First-principles data

With r2SCAN+SOC, we obtain for Ga2Pt3Sr in P6/mmm (remark: doubtful) a DOS within ~0.4 eV of EF of 0.244 states/eV per atom.
Calculations on Nb3TaC4 in Pm-3m with r²SCAN yield a DOS within ~0.4 eV of EF of 0.341 states/eV per atom.
Calculations on As substituting for Si (site 2 of 3) in MoNi2Si3 in R3m (1 in 12) with PBEsol yield a DOS within ~0.4 eV of EF of 0.504 states/eV per atom.
With optB88-vdW, we obtain for Ag_Hf[0] in AgPd2Hf in P4/mmm (32-atom cell) a DOS within ~0.4 eV of EF of 0.339 states/eV per atom.
Calculations on Au_i[0] in Ga3AuPd4Sr2 in P-4m2 (30-atom cell) with HSE06 (remark: doubtful: a label or description may not fit the structure that was computed) yield a DOS within ~0.4 eV of EF of 0.354 states/eV per atom.
Calculations on Li substituting for Ta in Ta2GaC MAX phase in P63/mmc (1 in 16) with r2SCAN+SOC yield a DOS within ~0.4 eV of EF of 0.301 states/eV per atom.
Calculations on Be3CuS4 in P-43m with PBEsol yield a DOS within ~0.4 eV of EF of 0.506 states/eV per atom, a G_VRH of 24.96 GPa, a polycrystalline Young's modulus (Hill) of 68.87 GPa, an ω_max(Γ) of the simulation cell of 575.7 1/cm, a mixing energy relative to BeS and CuS in the F-43m structure of 75.09 meV per atom and a Voigt-Reuss-Hill Poisson ratio ν_VRH of 0.379.
Calculations on CoIr2Ta in Ama2 with PBEsol yield a DOS within ~0.4 eV of EF of 0.658 states/eV per atom.
Calculations on Sn substituting for Sb in Hf5Ga2Sb in Fmmm (1 in 4) with HSE06 yield a DOS within ~0.4 eV of EF of 0.759 states/eV per atom.
Calculations on NiCu2Zn3 in P-3m1 with HSE06 yield a DOS within ~0.4 eV of EF of 0.277 states/eV per atom.
With HSE06, we obtain for Sn_Al in AlAg3La in I4mm (1 in 5) a DOS within ~0.4 eV of EF of 0.487 states/eV per atom.
Calculations on Cu2Ir4Zr3Hf3 in C2/m with r²SCAN yield a DOS within ~0.4 eV of EF of 0.581 states/eV per atom.